Simulation summary

crystal	space group	method	bulk modulus [GPa]
Nb₂AsP	Imm2	DFT-PBEsol	189
SnSi₆C	P4̄2m	DFT-PBEsol	96
SrMgAu₂Ga₂	P3̄m1	DFT-PBEsol	70
AlSn₃Cu₂	Fmm2	DFT-PBEsol	81